First-principles data

With r²SCAN, we obtain for the (100) surface of ScAgGa [Immm, no. 71] (d_slab = 6.7 Å) a γ_surf of 1.5 J/m².
Calculations on substitutional zinc on the platinum site in Ru3PtPd2Si3 [Pm, no. 6] (1 out of 4) with MACE-MPA-0 (machine-learned potential) (remark: doubtful: it relaxed to a cell whose proportions differ from the given one's by over 8%) yield an energy of substitution of 0.7 eV.
With PBEsol, we obtain for the (110) surface of NbMo2Pt [Ama2, no. 40] (d_slab = 10.2 Å) a γ_surf of 2.8 J/m².
Calculations on W2SeTe3 [Pm] with HSE06+D3(BJ) yield a computed bandgap energy of 0.0 eV.